TaV3O8 (Pmmm); DFT (LDA); density of states within about 0.4 eV of the Fermi level: 0.569 states/eV per atom; spin polarisation near the Fermi level: 86.88 %; largest spin moment on one atom: 1.314 μB
rock-salt HfN (Fm-3m); DFT-r2SCAN; density of states within about 0.4 eV of the Fermi level: 0.285 states/eV per atom; shear modulus (Hill average): 168.9 GPa; Young's modulus (Hill average): 424.6 GPa; elastic constant C11: 507.3 GPa; elastic constant C12: 238.7 GPa; elastic constant C13: 125.0 GPa; vs measured: shear modulus = 174 GPa (rock salt), Young's modulus = 498 GPa (rock salt, orientation average from single-crystal elastic constants), C11 = 679 GPa (rock salt), C12 = 119 GPa (rock salt)
BiSnNi₂ (P6̄m2, hexagonal), at p = 4 GPa; DFT-r2SCAN; density of states within about 0.4 eV of the Fermi level: 0.500 states/eV per atom
Ti₃C₂Si MAX phase, under biaxial strain of +0.8% in the (0001) plane; DFT (LDA); density of states within about 0.4 eV of the Fermi level: 0.295 states/eV per atom; energy relative to the unstrained cell: 1.948 meV/atom; mean in-plane stress, positive in tension: 3.449 GPa
MnTe2 (Pa-3); DFT-PBE; density of states within about 0.4 eV of the Fermi level: 0.713 states/eV per atom; spin polarisation near the Fermi level: -19.71 %; shear modulus (Hill average): 24.51 GPa; Young's modulus (Hill average): 62.61 GPa; elastic constant C11: 90.06 GPa; elastic constant C12: 25.21 GPa
HfZr2NbO8 (P-4m2); DFT-PBEsol (remark: doubtful); density of states within about 0.4 eV of the Fermi level: 0.252 states/eV per atom
Ge₅C (P6̄2m, hexagonal), under biaxial strain of +1% in the (0001) plane; DFT-PBE; density of states within about 0.4 eV of the Fermi level: 0.087 states/eV per atom; energy relative to the unstrained cell: 2.348 meV/atom; mean in-plane stress, positive in tension: 2.043 GPa
HfTiV2O8 (P2), at 4.5 GPa; DFT-PBEsol; density of states within about 0.4 eV of the Fermi level: 0.383 states/eV per atom; spin polarisation near the Fermi level: 92.35 %; largest spin moment on one atom: 1.035 μB
SnSi₇C₄ (P3m1, trigonal); DFT (LDA); density of states within about 0.4 eV of the Fermi level: 0.215 states/eV per atom
Ni₂FeMn (Imm2, orthorhombic), under biaxial strain of +1% in the (001) plane; DFT-PBEsol; density of states within about 0.4 eV of the Fermi level: 1.373 states/eV per atom; largest spin moment on one atom: 2.310 μB; energy relative to the unstrained cell: 1.923 meV/atom; mean in-plane stress, positive in tension: 2.735 GPa
NbHfSi₂C₄ (P3m1, trigonal), uniaxially strained by +0.75% along [0001]; DFT-PBEsol; density of states within about 0.4 eV of the Fermi level: 0.267 states/eV per atom; energy relative to the unstrained cell: 0.404 meV/atom; uniaxial stress, positive in tension: 1.767 GPa
CdSe (Fm3̄m, cubic), initially in the B1 phase; PBE+D4 (remark: doubtful); density of states within about 0.4 eV of the Fermi level: 0.169 states/eV per atom